DFT results

Q: What does r2SCAN+U give for Ti2MnZnO6 in No. 146 (remark: without LO-TO splitting)?
A: The highest optical phonon frequency at Γ is 776 cm^-1.

Task: estimate the r2SCANh result for AgCdAlTe3 in Cc (remark: without LO-TO splitting).
Answer: highest optical phonon frequency at Γ 334 cm^-1

Task: estimate the r2SCANh result for HfOS in P213 (remark: without LO-TO splitting).
Answer: highest optical phonon frequency at Γ 604 cm^-1

Task: estimate the r2SCANh result for GeSeS in P21/c (remark: without LO-TO splitting).
Answer: highest optical phonon frequency at Γ 412 cm^-1

Task: estimate the HSE06 result for Sn7ZrO16 in No. 71 (remark: without LO-TO splitting).
Answer: highest optical phonon frequency at Γ 782 cm^-1

Task: estimate the r2SCAN result for WSn3O6 in No. 1 (remark: without LO-TO splitting).
Answer: highest optical phonon frequency at Γ 980 cm^-1

Q: What does r2SCAN give for SnHf3O8 in No. 3 (remark: without LO-TO splitting)?
A: The highest optical phonon frequency at Γ is 774 cm^-1.

Q: What does HSEsol give for Cd3BeTe4 in P-43m (remark: without LO-TO splitting)?
A: The highest optical phonon frequency at Γ is 410 cm^-1.